{"compound": "ScTe3", "space_group": "P21/m", "method": "r2SCAN+D3(BJ)", "remark": "doubtful", "density of states within about 0.4 eV of the Fermi level [states/eV per atom]": 0.241}
{"compound": "CoGa5", "space_group": "I4/mcm", "method": "LDA", "density of states within about 0.4 eV of the Fermi level [states/eV per atom]": 0.359}
{"compound": "Hf2GaC", "space_group": "R3m", "method": "MS1", "density of states within about 0.4 eV of the Fermi level [states/eV per atom]": 0.318}
{"compound": "TaW3S6Se2", "space_group": "P-6m2", "method": "SG4", "density of states within about 0.4 eV of the Fermi level [states/eV per atom]": 0.208}
{"compound": "Sc2Rh4Pt2B", "space_group": "I4/mmm", "system": "neutral Pt vacancy, 36-atom cell", "method": "r2SCAN", "density of states within about 0.4 eV of the Fermi level [states/eV per atom]": 0.651}
{"compound": "6R-tantalum disulfide", "method": "SCAN+rVV10", "density of states within about 0.4 eV of the Fermi level [states/eV per atom]": 0.517}
{"compound": "Ti4NiAl7", "space_group": "Immm", "system": "neutral Ti vacancy (next to 10 Al and 2 Ti), 36-atom cell", "method": "PBEsol", "density of states within about 0.4 eV of the Fermi level [states/eV per atom]": 0.615}
{"compound": "CaY2Pd", "space_group": "P4/mmm", "method": "HSE06", "density of states within about 0.4 eV of the Fermi level [states/eV per atom]": 0.738}
{"compound": "Au5Ag6Zn", "space_group": "Immm", "method": "r2SCAN+D4", "density of states within about 0.4 eV of the Fermi level [states/eV per atom]": 0.259}
{"compound": "ordered InP0.5Sb0.5", "space_group": "P-1", "system": "neutral antisite P on the In sublattice (next to 1 P and 4 Sb), 36-atom simulation cell", "method": "r2SCAN+D4+SOC", "density of states within about 0.4 eV of the Fermi level [states/eV per atom]": 0.266}
{"compound": "RhPtSi", "space_group": "F-43m", "method": "PBEsol", "density of states within about 0.4 eV of the Fermi level [states/eV per atom]": 0.326}
{"compound": "Zr2Ni2Au", "space_group": "P4/mbm", "method": "r2SCAN", "density of states within about 0.4 eV of the Fermi level [states/eV per atom]": 0.666}
{"compound": "TaW7", "space_group": "Pm-3", "system": "Mn incorporated on the W sublattice (14-fold site), 1.79% Mn doping", "method": "r2SCAN", "remark": "doubtful", "density of states within about 0.4 eV of the Fermi level [states/eV per atom]": 0.467}
{"compound": "ordered CdS0.2Te0.8", "space_group": "C2/m", "method": "r2SCAN", "density of states within about 0.4 eV of the Fermi level [states/eV per atom]": 0.275}
{"compound": "La3Rh18Ga2Si10", "space_group": "C2", "system": "close pair", "method": "SOGGA", "density of states within about 0.4 eV of the Fermi level [states/eV per atom]": 0.392}
{"compound": "AlB7P6As2", "space_group": "P3m1", "system": "neutral B self-interstitial, 48-atom simulation cell", "method": "GFN1-xTB (tight binding)", "density of states within about 0.4 eV of the Fermi level [states/eV per atom]": 0.115}
{"compound": "Sc2Zn3Ge", "space_group": "Fmmm", "method": "HSE06", "density of states within about 0.4 eV of the Fermi level [states/eV per atom]": 0.443}
{"compound": "CoNi2Sb", "space_group": "P4/mmm", "system": "neutral C at an interstitial site, 32-atom simulation cell", "method": "r2SCAN", "density of states within about 0.4 eV of the Fermi level [states/eV per atom]": 0.755}
{"compound": "K3Sb2", "space_group": "C2/c", "system": "Sr incorporated on the K sublattice (14-fold site), site fraction 1/18", "method": "r2SCAN", "remark": "doubtful: the average over energy may be far from the value at the Fermi level itself, and can even change the other way", "density of states within about 0.4 eV of the Fermi level [states/eV per atom]": 0.628}
{"compound": "YbMgSi", "space_group": "Pnma", "system": "Cd incorporated on the Mg sublattice, site fraction 1/8", "method": "HSE03", "density of states within about 0.4 eV of the Fermi level [states/eV per atom]": 0.173}
{"compound": "TiHf2TaSe8", "space_group": "P2/m", "method": "HISS", "density of states within about 0.4 eV of the Fermi level [states/eV per atom]": 0.247}
{"compound": "NbBC", "space_group": "P-6m2", "method": "LDA", "density of states within about 0.4 eV of the Fermi level [states/eV per atom]": 0.366}
{"compound": "Zr3Ru4Ga", "space_group": "R-3m", "system": "Si substituting for Ga, 1 in 4", "method": "r2SCAN", "density of states within about 0.4 eV of the Fermi level [states/eV per atom]": 0.343}
{"compound": "CsCl-type PdAl", "system": "Ga incorporated on the Pd sublattice, 25% Ga doping", "method": "LDA", "density of states within about 0.4 eV of the Fermi level [states/eV per atom]": 0.276}